Simulation summary

BaMg2Au, (001) film, about 13 Å thick (on the ordered crystal's own axes) / DFT-HSE06 / density of states within about 0.2 eV of the Fermi level 0.443 states/eV per atom
PrRh2Si2(1 0 0) slab (I4/mmm), 6.1-Å-thick slab / PBEsol+U+SOC / density of states within about 0.2 eV of the Fermi level 0.661 states/eV per atom / largest spin moment on one atom 1.932 μB / largest orbital moment on one atom, in size 0.915 μB
RhCo2Ni(1 0 0) slab (I4/mmm), 7.1-Å-thick slab / DFT-PBEsol / density of states within about 0.2 eV of the Fermi level 1.296 states/eV per atom / spin polarisation near the Fermi level -61.19 % / largest spin moment on one atom 2.004 μB
SrPdGa2(11-20) slab (R-3m), 8.6-Å-thick slab / DFT-PBEsol / density of states within about 0.2 eV of the Fermi level 0.732 states/eV per atom
Rh2NiIn3 (P-3m1), (10-10) surface, 7.8 Å film / WC / density of states within about 0.2 eV of the Fermi level 0.518 states/eV per atom
Y2TeSe (P63/mmc) / OFR2 / density of states within about 0.2 eV of the Fermi level 0.311 states/eV per atom
Ni5SiSe2 (I4/mmm), sheet, 2 layers / HSE06+D3(BJ) / density of states within about 0.2 eV of the Fermi level 0.392 states/eV per atom
Mg2TiAu3(1 1 0) slab (P4/mmm), 8.9-Å-thick slab / DFT-r2SCAN / density of states within about 0.2 eV of the Fermi level 0.552 states/eV per atom / largest spin moment on one atom 1.220 μB
CaMnSb2(1 0 0) slab (P4/nmm), 4.3-Å-thick slab / DFT-r2SCAN (remark: not the ground state) / density of states within about 0.2 eV of the Fermi level 0.301 states/eV per atom / largest spin moment on one atom 3.767 μB
Ti3IrCo2 (P4/mmm) / DFT-HSE06 / density of states within about 0.2 eV of the Fermi level 0.420 states/eV per atom / spin polarisation near the Fermi level 61.06 % / largest spin moment on one atom 1.738 μB
IrPdSi2(1 1 0) slab (P21/m), 8.8-Å-thick slab / DFT-r2SCAN / density of states within about 0.2 eV of the Fermi level 0.408 states/eV per atom
Pt6Ge3Si (Amm2) / HSE03 / density of states within about 0.2 eV of the Fermi level 0.339 states/eV per atom
Mg2La3Pt2AuIn (Amm2) / HISS / density of states within about 0.2 eV of the Fermi level 0.555 states/eV per atom
Pt2ZnGe2, (11-20)-oriented film, roughly 9 angstroms thick, using the ordered phase's crystallographic axes, outermost platinum atoms replaced by palladium / DFT-HSE06 / density of states within about 0.2 eV of the Fermi level 0.243 states/eV per atom
MnAl6Si2 (P-62m), (10-10) surface, 17.7 Å film / DFT (LDA) / density of states within about 0.2 eV of the Fermi level 0.421 states/eV per atom
La3Ag2Al4(1 1 0) slab (C2/m), 8.5-Å-thick slab / DFT-PBEsol / density of states within about 0.2 eV of the Fermi level 0.814 states/eV per atom
Sr3CaZn2, (110) film, about 8 Å thick, with Cd for the outermost Ca / WC / density of states within about 0.2 eV of the Fermi level 0.754 states/eV per atom
InAl2NAs2 (Cm) / DFT-PBEsol / density of states within about 0.2 eV of the Fermi level 0.091 states/eV per atom
CaNiSb2(1 0 0) slab (P4/nmm), 10.8-Å-thick slab / HISS (remark: doubtful) / density of states within about 0.2 eV of the Fermi level 0.471 states/eV per atom
LaPtPdIn(11-20) slab (P-6m2), 11.5-Å-thick slab / HSE03 (remark: doubtful) / density of states within about 0.2 eV of the Fermi level 0.433 states/eV per atom
Ti6N2O (P-31m) / DFT-r2SCAN / density of states within about 0.2 eV of the Fermi level 0.740 states/eV per atom
Pd2AgSb, (110)-oriented film, roughly 9 angstroms thick, using the ordered phase's crystallographic axes, outermost silver atoms replaced by gold / BLYP / density of states within about 0.2 eV of the Fermi level 0.479 states/eV per atom
Rh5Al(1 0 1) slab (P4/mmm), 10.6-Å-thick slab / DFT-HSE06 / density of states within about 0.2 eV of the Fermi level 0.765 states/eV per atom
Ir, (0001) film, about 13 Å thick, with Ru for the outermost Ir / TASK / density of states within about 0.2 eV of the Fermi level 1.040 states/eV per atom
Rh5Cu(1 0 1) slab (P4/mmm), 5.2-Å-thick slab / DFT-PBEsol / density of states within about 0.2 eV of the Fermi level 1.842 states/eV per atom
PrCoGe3 (I4mm) / SOGGA / density of states within about 0.2 eV of the Fermi level 1.860 states/eV per atom / spin polarisation near the Fermi level 80.40 % / largest spin moment on one atom 1.901 μB
FePd2Cu, (100) film, about 8 Å thick ({110} on the underlying tetragonal axes), with Zn for the outermost Cu / DFT (LDA) / density of states within about 0.2 eV of the Fermi level 0.814 states/eV per atom / spin polarisation near the Fermi level -67.94 % / largest spin moment on one atom 3.209 μB
LaNiRuGe2(1 0 0) slab (I-4m2), 6.1-Å-thick slab / r2SCAN+rVV10 / density of states within about 0.2 eV of the Fermi level 0.495 states/eV per atom
Y2NiZn (Fm-3m), (110) surface, 7.3 Å film / DFT-r2SCAN / density of states within about 0.2 eV of the Fermi level 0.869 states/eV per atom
LaSc2In3 (P4/mmm) / v2-sregTM / density of states within about 0.2 eV of the Fermi level 0.632 states/eV per atom
Sc2Al3Ge2 (C2/m), (100) surface, 4.8 Å film / HISS / density of states within about 0.2 eV of the Fermi level 0.290 states/eV per atom
LaVNiP2 (I-4m2) / DFT-HSE06 / density of states within about 0.2 eV of the Fermi level 0.207 states/eV per atom / spin polarisation near the Fermi level 82.72 % / largest spin moment on one atom 1.798 μB